Cu2HfS3 (P21/m) | DFT-r2SCAN | atomic volume: 19.0 A^3/atom
CdIn2S2Se2 (C2), Te substituting for S, 1 in 10 | DFT-r2SCAN | ΔE_sub: 0.61 eV
intermetallic Ta6W5Mo (Immm), (010)-oriented surface, film thickness 6.8 Å | DFT-r2SCAN | DOS within ~0.2 eV of EF: 0.882 states/eV per atom
TiSnS2Se2 (P-3m1), neutral Ti-site vacancy, 54 atoms/cell | r2SCAN+D3(BJ) | average outward displacement of the defect's nearest neighbors: 0.097 Å | maximum host-atom displacement: 0.141 Å
Sc6Te3SeS2 (C2/m), neutral Sc-on-Te antisite (site 2 of 2), 36-atom cell, from the pure elements | DFT-PBEsol | ΔEf: 4.42 eV
CuGe2As3 (Imm2), (010)-oriented surface, film thickness 5.9 Å | r2SCAN-L (remark: doubtful: it includes the strain energy of another functional's geometry) | surface formation energy: 0.61 J m-2
titanium niobium carbide (TiNbC) (R3m) | optPBE-vdW (remark: doubtful: it includes the strain energy of another functional's geometry) | E_form: -0.60 eV atom⁻¹
intermetallic Y4ZnGa3 (Imm2), (010)-oriented surface, film thickness 8.6 Å | DFT-HSE06 | vacuum work function: 3.25 eV
LiOsCl6 (C2/m), neutral Li-on-Os antisite, 32-atom cell | r2SCAN+rVV10 | total spin magnetic moment of the cell: 1 μB | largest on-site spin moment: 1.730 μB
lanthanum iron silicide (LaFeSi2) (R-3m) | PBEsol+DMFT | largest lasting magnetic moment of any d shell in the paramagnetic regime: 0.394 μB | maximum instantaneous local moment of a d shell: 1.724 μB | QP mass enhancement: 1.352
orthorhombic CuGeO3, substitutional Bi impurity at the Ge site, with 25% bismuth | DFT (LDA) (remark: not the ground state; doubtful) | total spin magnetic moment of the cell: 0.000 μB | largest on-site spin moment: 0.000 μB
indium gallium selenide (InGaSe2) (C2/m), two-dimensional crystal, layer count 2 | rev-vdW-DF2 | VBM depth below vacuum: 5.77 eV
K5CoSeO2 (P4/mmm) | DFT-r2SCAN | computed largest gap near EF: 0.926 eV | computed ε(lowest unoccupied) − ε(highest occupied): 0.752 eV
InGa4As2Sb3 (I-4m2), (100)-oriented surface, film thickness 6.4 Å | TM | computed band-gap energy: 0.00 eV
tetragonal YSi2, substitutional Re impurity at the Si site, substitution level 1/20 | r2SCAN+SOC | DOS within ~0.4 eV of EF: 0.429 states/eV per atom
SrAgCu2Sb2 (P-3m1), In substituting for Sb, 1 in 8 | DFT-HSE06 | DOS within ~0.4 eV of EF: 0.257 states/eV per atom
RbMoTeO6 (P312), (11-20)-oriented surface, film thickness 8.0 Å | DFT (LDA) (remark: doubtful: it includes the strain energy of another functional's geometry) | surface formation energy: 0.51 J m-2
Cd4OF6 (P4_2/nmc), substitutional S impurity at the F site (site 1 of 2), substitution level 1/24 | DFT-HSE06 | cell parameter a: 7.574 Å | unit-cell edge length c: 5.529 Å | doped-site bond distance d_avg, averaged over the 4 nearest neighbours: 2.521 Å | relative change in volume per atom: 2.483 %
strontium platinum gallium silicide (Sr2Pt4Ga3Si) (C222), substitutional Ge impurity at the Ga site (4-fold site), substitution level 1/9 | DFT (LDA) (remark: doubtful: it includes the strain energy of another functional's geometry) | ΔE_sub: 0.15 eV
ZrAu2Al2 (P4/nmm), (100) surface, 6.1 Å film | HISS | computed band-gap energy: 0.00 eV
intermetallic Zn3In (Cmcm), (001)-oriented surface, film thickness 8.4 Å | DFT-HSE06 | vacuum work function: 4.33 eV
Cd5S3SeTe (Imm2), (100)-oriented surface, film thickness 6.4 Å | DFT-r2SCAN | EA: 4.00 eV
intermetallic TiW (Pmmn), neutral Ti on the W site (next to 12 Ti and 2 W), 32 atoms/cell | r2SCAN+D3(BJ) | DOS within ~0.4 eV of EF: 1.150 states/eV per atom
cesium palladium gold oxide (Cs2PdAuO4) (Amm2) | DFT-PBEsol | lowest optical phonon frequency at Γ (imaginary shown as negative): 46.75 cm^-1